{"formula": "amorphous oxide with a metal composition of In:Ga:Zn = 5:1:6", "case": "O atom (bonded to 2 In and 2 Zn; 3.47 Å from the defect) at an O vacancy holding one H (charge +1; as H on metal; the missing O was bonded to 2 In and 1 Ga; nearest metals Ga at 1.8 Å, In at 2.5 Å, In at 2.5 Å, Zn at 3.2 Å and In at 3.6 Å)", "xc": "HSE06 on r2SCAN geometries", "remark": "such values missed their lab check; a learned potential made the glass", "¹⁷O NMR quadrupolar coupling parameter C_Q [MHz]": 4.48}
{"formula": "one Br atom on free-standing monolayer 1H-MoS2 with O in place of one S of the upper face", "xc": "r2SCAN+rVV10", "remark": "bonds of the sheet break open; new bonds form within the sheet; the atom probably desorbs more easily than it passes", "zero-point correction to the barrier to pass through the sheet from where it lands (from above) [eV]": 0.02}
{"formula": "(1̄11)-oriented monoclinic ZrO₂ after surface hydroxylation (4.5 × 10¹⁴ OH/cm² in bridging sites)", "case": "surface O atom (bonded to Zr, and to Zr of the adsorbate; 0.6 Å above the adsorbate-free surface's top heavy atom) beside the adsorbed product of the step O-H* + O-Zr(NMe2)3* → (O)2Zr(NMe2)2* + HNMe2 (earlier: Zr(NMe2)4 binds at O-H and loses NMe2 as HNMe2), coverage 0.75 per nm²", "xc": "HSE06 ΔSCF on r2SCAN+rVV10 geometries", "remark": "its lab check passed, but had no case like this; the product may have lower forms", "O 1s core-level binding energy (CLBE, from the surface's pre-adsorption vacuum level, aligned to one measured peak) [eV]": 533.57, "O 1s BE shift from the substrate signal [eV]": -1.07}
{"formula": "α-cristobalite SiO2(101) with 4.9 single silanols per nm²", "case": "band of the Si-O stretch of OH bonded to Si (one mode per cell) at the reacting site after the step O-H* + Hf(OEt)4 → O-Hf(OEt)3* + EtOH, 1.6 nm² cell", "xc": "r2SCAN+rVV10", "remark": "not checked against measurements; the product may have lower forms", "IR intensity per cell from the dynamic dipole normal to the surface [km/mol]": 58}